Calculated properties

BaPbHgO₂Cl₂ (Cm)
functional: DD-r2SCANH
calculated energy gap: 4.99 eV